Simulation summary

Task: estimate the optB88-vdW result for PtTiSeSTe2 (space group P1) (remark: doubtful: it includes the strain energy of another functional's geometry).
Answer: formation energy referenced to the Cm phases of TiPtSe2Te2 and TiPtS2Te2 0.022 meV/atom